Calculated properties

amorphous SiO2 with a surface OH density of 4.1 nm⁻², band of the symmetric Si-O stretch of OH bonded to Si (mixed with the motion of the slab's own bonds; one mode per cell) at the reacting site after the step O-H* + SiMe3Cl → O-SiMe3* + HCl, 1.5 nm² cell; rev-vdW-DF2 (remark: not checked against measurements; one small patch, and a learned potential made the glass; the product may have lower forms); IR intensity per cell with the field normal to the surface 90 km/mol
H-terminated Si(001)-(2×1), band of the Si-B stretch of BH2 bonded to two Si (mixed with the wag of BH2 bonded to two Si; motion of the slab's own bonds; the higher in wavenumber of 2 such; one mode per cell) at the reacting site after the step BH3(g) + H* → BH2* + H2(g) (at a surface Si atom), 2.4 nm² cell; rev-vdW-DF2 (remark: not checked against measurements; the product may have lower forms); IR intensity per cell with the field normal to the surface 0.9 km/mol